Simulation summary

an isolated pair of neutral Zn and Sr atoms (lowest electronic state found, relative to the separate atoms) was studied in scalar-relativistic MP2 (remark: not checked against measurements), where its interaction energy at a separation of 3.5 Å equals -0.001 eV.
the C + W system (two neutral atoms in free space) (lowest potential curve found, separated-atom asymptote set to zero) was studied in scalar-relativistic Hartree-Fock (remark: not checked against measurements; lacks spin-orbit coupling, which matters here), where its interaction energy at a separation of 1.4 Å equals 2.767 eV and its interaction energy at a separation of 1.5 Å equals 0.784 eV.
Within scalar-relativistic r2SCAN, the Ne + Os system (two neutral atoms in free space) (lowest potential curve found, separated-atom asymptote set to zero) (remark: not checked against measurements; lacks spin-orbit coupling, which matters here) is found to have an interaction energy at a separation of 2.6 Å of 0.110 eV, an interaction energy at a separation of 2.8 Å of 0.043 eV and an interaction energy at a separation of 3 Å of 0.010 eV.
the Kr + Hf system (two neutral atoms in free space) (lowest potential curve found, separated-atom asymptote set to zero) was studied in scalar-relativistic LDA (remark: not checked against measurements), where its interaction energy at a separation of 0.8 Å equals 532.0 eV, its interaction energy at a separation of 0.9 Å equals 330.9 eV and its interaction energy at a separation of 1 Å equals 211.1 eV.